Within PBE0-D3(BJ)//ωB97X-D3(BJ), dissociative electron capture by gaseous AsF5 to give AsF4⁻ and atomic fluorine (remark: not checked against measurements) is found to have a thermochemical threshold energy at 0 K of -0.18 eV. Interstitial vanadium (V, which isn't a vacancy) in diamond cubic Si (space group Fd-3m) (charge +1, spin 2, about D2d symmetry, nucleus: Si with 4 Si at 2.35 to 2.36 Å, 5.95 Å from the atom with the most spin, mean of 8 alike) was studied in DD-PBE0 on HSE06 geometries (remark: the ground state is unsure), where its net spin on the atom (in its Voronoi cell) equals 0.010 electrons. orthorhombic LuNiGa (space group Pnma, No. 62) (geometry optimized at the r²SCAN level, axis convention b < a < c) was studied in HSE06 hybrid DFT, where its product ρλ of resistivity and mean free path (constant mean free path, along a) equals 13.7 ×10⁻¹⁶ Ω m², its product ρλ of resistivity and mean free path (constant mean free path, along b) equals 11.7 ×10⁻¹⁶ Ω m², its product ρλ of resistivity and mean free path (constant mean free path, along c) equals 25.1 ×10⁻¹⁶ Ω m² and its product ρλ of resistivity and mean free path (constant mean free path, from the conductivity's mean over directions) equals 15.1 ×10⁻¹⁶ Ω m². H2O adsorbed on the clean β-Si3N4(0001) surface (undissociated, 0.67 molecules/nm²) was studied in r2SCAN+rVV10 (remark: the search probably missed a loosely bound state; the surface is metastable, as it has a lower form; at best metastable, as a reacted form is lower in r2SCAN+rVV10), where its deformation energy of the surface equals 0.34 eV, its deformation energy of the adsorbate equals 0.00 eV, its interaction energy of the deformed adsorbate and surface equals 0.81 eV, its nonlocal dispersion term of the adsorption energy equals -0.23 eV, its zero-point energy change on adsorption equals 0.15 eV and its highest harmonic wavenumber of the adsorbate equals 3664 cm-1. the aqueous conversion of [MoO2(C2O4)2]²⁻ (distorted octahedral, singlet, ligand bound by 4 carboxyl O) to [MoO2(C2HO4)(C2O4)(OH)]²⁻ (octahedral, singlet, ligand bound by 3 carboxyl O, protonated at carboxyl O) (balanced by liquid water; ligand, in any protonation state: oxalate) was studied in r2SCAN-D4/SMD//B3LYP-D4 with no outer waters (remark: not checked against measurements), where its standard Gibbs energy change at 25 °C equals 20.0 kJ/mol. the reaction RuO(CH3)F3* + H* → RuOF3* + CH4* on Ru(0001) was studied in r2SCAN+rVV10//rev-vdW-DF2 (remark: the same calculation in rev-vdW-DF2 missed its lab check; a much lower path may exist; the saddle is mainly another motion than the bond's breaking), where its activation barrier from the separately adsorbed reactants equals 1.30 eV. Within r2SCAN meta-GGA, a Ga atom (bonded to 4 O; 3.63 Å from the defect) at an O vacancy holding one H (charge -1; as H on metal; the missing O was bonded to 1 In and 2 Ga; nearest metals Ga at 1.6 Å, Ga at 2.2 Å, In at 2.5 Å, Ga at 2.7 Å and Ga at 3.5 Å) in amorphous multicomponent oxide with In, Ga and Zn cations in a mole ratio of 2:3:1 (remark: such values missed their lab check; a learned potential made the glass; it may ionize in a larger cell; metals trap two of the electrons, and in HSE06 such forms are almost never as stable as charge +1) is found to have a quadrupole coupling C_Q of ⁷¹Ga of 22.5 MHz and a field-gradient asymmetry η of 0.58. Within r2SCAN + a Boltzmann size-effect model, MnP-type PdSi (space group Pnma) ((111) top surface, current in that plane and perpendicular to [1-10], single crystal with fully diffuse surfaces) (remark: not checked against measurements; its bulk resistivity comes from a calculation that missed its lab check) is found to have a thin-film resistivity at 295 K (5 nm thick) of 35.0 μΩ cm, a thin-film resistivity at 295 K (10 nm thick) of 25.5 μΩ cm and a thin-film resistivity at 295 K (20 nm thick) of 20.7 μΩ cm. NH⁻ formation from gaseous HNC by electron-induced ion-pair dissociation with loss of C⁺ (parent molecule: hydrogen isocyanide) was studied in r2SCAN-D4//ωB97X-D3(BJ) (remark: not checked against measurements), where its thermochemical threshold energy at 0 K equals 20.21 eV. Within ωB97M-V//PBE0-D3(BJ), the gas-phase reaction BH2OCH(CH2N(CH3)2)(CH3) → BH2OCHCH2N(CH3)2 + CH3 (remark: not checked against measurements) is found to have a reaction enthalpy at 298 K of 346.9 kJ/mol. Hafnium-site copper in monoclinic HfZrO4 (space group Pc, No. 7) (polar orthorhombic phase, Hf and Zr in alternate (001) planes, charge +2, spin 3/2, about C1 symmetry, nucleus: O with 2 Hf at 2.08 to 2.16 Å, 1 Zr at 2.24 Å and 1 O at 2.31 Å, 5.03 Å from the atom with the most spin) was studied in r2SCAN on HSE06 geometries (remark: a lower, rearranged state exists), where its quadrupole coupling eQVzz/h of ¹⁷O equals -3.36 MHz and its net spin on the atom (in its Voronoi cell) equals 0.280 electrons. the second transition state in the aqueous cleavage of the Si-Sb bond of SiH2(OH)-SbH2 (a cluster model of antimony-doped silicon) by water (3 further explicit waters, in pure water, direct path with no adduct; at this point: H transfer) was studied in ωB97M-V/SMD//B3LYP-D4, where its intrinsic atomic orbital charge on the central Si equals 1.39 e and its intrinsic atomic orbital charge on the leaving Sb equals -0.27 e.